WMoSi4 (Cmmm), (010) surface, 11.7 Å film by LDA → density of states within about 0.2 eV of the Fermi energy 0.420 states/eV per atom
SnGe<sub>2</sub> (P-3m1) by LDA → density of states within about 0.2 eV of the Fermi energy 0.064 states/eV per atom
NiCu, film, in (11-20) orientation,, about 7 Å thick ({110} on the underlying cubic axes), with Pt for the outermost Cu by LDA → density of states within about 0.2 eV of the Fermi energy 1.352 states/eV per atom, near-E<sub>F</sub> spin polarization -66.05 %, largest atomic spin magnetic moment 0.729 Bohr magnetons
AgCuNiSn (F-43m), (110) slab, 8.9 Å film by r2SCAN → density of states within about 0.2 eV of the Fermi energy 0.417 states/eV per atom
ScTe<sub>2</sub>Sb<sub>3</sub>Se (R3m), (11-20) slab, 4.2 Å film by r2SCAN+D3(BJ)-ATM (remark: doubtful) → density of states within about 0.2 eV of the Fermi energy 0.262 states/eV per atom
HfNi<sub>3</sub> (P6<sub>3</sub>/mmc), (0001) slab, 8.6 Å film by RPBE (remark: doubtful) → density of states within about 0.2 eV of the Fermi energy 0.623 states/eV per atom
TiVO<sub>4</sub> (Cmmm), (100) slab, 12.9 Å film by PBE → density of states within about 0.2 eV of the Fermi energy 0.278 states/eV per atom, near-E<sub>F</sub> spin polarization 99.55 %, largest atomic spin magnetic moment 0.946 Bohr magnetons
TiTa (Cmmm), (010) surface, 13.7 Å film by RPBE → density of states within about 0.2 eV of the Fermi energy 1.713 states/eV per atom
CoGe (Pm-3m), (110) surface, 8.2 Å film by PBEsol → density of states within about 0.2 eV of the Fermi energy 0.824 states/eV per atom, near-E<sub>F</sub> spin polarization 5.12 %, largest atomic spin magnetic moment 0.329 Bohr magnetons
h-TiAl<sub>2</sub> by PBEsol → density of states within about 0.2 eV of the Fermi energy 0.438 states/eV per atom
ZrTi<sub>2</sub>N<sub>3</sub> (Immm) by PBEsol → density of states within about 0.2 eV of the Fermi energy 0.413 states/eV per atom
NiAs-type SnCu (P63/mmc) by PBEsol → density of states within about 0.2 eV of the Fermi energy 0.326 states/eV per atom, mean carrier speed at the Fermi energy 11.61 10⁵ m/s
TaWMo (Fmm2), (010) slab, 4.6 Å film by LDA → density of states within about 0.2 eV of the Fermi energy 1.146 states/eV per atom
tetragonal LaC<sub>2</sub>, (100) slab, 3.9 Å film by r2SCAN+D3(BJ) → density of states within about 0.2 eV of the Fermi energy 0.321 states/eV per atom
PbSiGe<sub>2</sub> (R3m), (11-20) slab, 6.3 Å film by PBE → density of states within about 0.2 eV of the Fermi energy 0.281 states/eV per atom
Fe<sub>3</sub>CoPdNi (Amm2), (010) slab, 7.4 Å film by r2SCAN+rVV10 → density of states within about 0.2 eV of the Fermi energy 0.830 states/eV per atom, near-E<sub>F</sub> spin polarization -64.80 %, largest atomic spin magnetic moment 3.222 Bohr magnetons
V<sub>3</sub>B<sub>4</sub> (Immm), (100) slab, 5.9 Å film by PBEsol → density of states within about 0.2 eV of the Fermi energy 0.534 states/eV per atom
Ge<sub>2</sub>SiC (P3m1) by PBEsol → density of states within about 0.2 eV of the Fermi energy 0.202 states/eV per atom
AgAl (P-6m2), (11-20) slab, 8.8 Å film by r2SCAN (remark: doubtful) → density of states within about 0.2 eV of the Fermi energy 0.396 states/eV per atom
CoNiSi2 (P4/mmm) by PBEsol → density of states within about 0.2 eV of the Fermi energy 0.527 states/eV per atom, mean carrier speed at the Fermi energy 4.134 10⁵ m/s
SnPbSi<sub>3</sub>CGe<sub>4</sub> (Cm) by PBE → density of states within about 0.2 eV of the Fermi energy 0.145 states/eV per atom
KNi<sub>2</sub>Se<sub>2</sub> (I4/mmm), (100) slab, 3.9 Å film by PBEsol → density of states within about 0.2 eV of the Fermi energy 0.784 states/eV per atom
PtHg2GaPb2 (R-3m) by PBE → density of states within about 0.2 eV of the Fermi energy 0.380 states/eV per atom
2H-TaS<sub>2</sub>, two-dimensional structure, 3 layers by r2SCAN → density of states within about 0.2 eV of the Fermi energy 0.722 states/eV per atom
IrAl<sub>3</sub> (Pm-3m), (111) slab, 11.1 Å film by revPBE (remark: doubtful: the k-mesh, or the interpolation on it, may be too coarse) → density of states within about 0.2 eV of the Fermi energy 0.352 states/eV per atom
HfTiN (Pmn21), (100) surface, 7.9 Å film by PBE+rVV10L → density of states within about 0.2 eV of the Fermi energy 0.855 states/eV per atom
HfMoCN (P3m1) by PBEsol → density of states within about 0.2 eV of the Fermi energy 0.374 states/eV per atom, mean carrier speed at the Fermi energy 3.475 10⁵ m/s
CrZn2Te3 (Imm2) by PBE → density of states within about 0.2 eV of the Fermi energy 0.422 states/eV per atom, near-E<sub>F</sub> spin polarization 100 %, largest atomic spin magnetic moment 3.628 Bohr magnetons
In (I4/mmm), (001) surface, 6.5 Å film by PBE+D3(BJ) (remark: doubtful) → density of states within about 0.2 eV of the Fermi energy 0.580 states/eV per atom
Ti2O3 (R-3c), (0001) surface, 11.5 Å film by PBE → density of states within about 0.2 eV of the Fermi energy 0.856 states/eV per atom
CoB (Cmcm) by PBEsol → density of states within about 0.2 eV of the Fermi energy 0.348 states/eV per atom, mean carrier speed at the Fermi energy 3.246 10⁵ m/s
B2 CoFe (Pm-3m), (110) slab, 9.9 Å film by PBE → density of states within about 0.2 eV of the Fermi energy 0.644 states/eV per atom, near-E<sub>F</sub> spin polarization -56.82 %, largest atomic spin magnetic moment 2.827 Bohr magnetons